Calculated properties

According to DFT (r2SCAN), Sr2UPuN4 [P2/m, No. 10] has a saturation magnetization of 0.53 T and a spin polarization at EF of 89 %. According to r2SCAN+U+rVV10, NiTa2F12 [P-1, No. 2] has a saturation magnetization of 0.12 T. According to DFT (r2SCAN), Sr2YPtO6 [P21/c] has a saturation magnetization of 0.085 T and a spin polarization at EF of -98 %. At the r2SCAN+rVV10 level, Na2Ag3Br8 [C2/m, No. 12] shows a saturation magnetization of 0.032 T and a spin polarization at EF of 27 %.